formula & symmetry & functional & volumetric mass density [g/cm3] & energy relative to the most stable decomposition products [meV/atom] \\
\hline
NiPtO$_3$ & Pna2$_1$ & r²SCAN+U & 9.93 & 31 \\